DFT results

* TlBiSe2(10-17) (space group #166): r2SCAN+rVV10 γ_surf 0.4 J m⁻²
* ScHfN2 (space group C2/m), (101) surface: r2SCAN γ_surf 1.6 J m⁻²
* Hf2CuSi4(1 1 1) (space group #63): r2SCAN γ_surf 1.9 J m⁻²
* ordered MgTe0.25Se0.5S0.25(1 1 4) (space group #115): r2SCAN γ_surf 0.5 J m⁻²